Calculated properties

Task: estimate the DD-PBE0 on HSE06 geometries result for the H<sub>i</sub>-Al<sub>Zr</sub> associate in baddeleyite (zirconium dioxide) (charge -1, spin 1/2, about C1 symmetry, nucleus: Zr with 7 O at 2.03 to 2.31 Å, 3.92 Å from the atom with the most spin) (remark: not checked against measurements; this charge is never the stable one).
Answer: C<sub>Q</sub>(⁹¹Zr) -31.8 MHz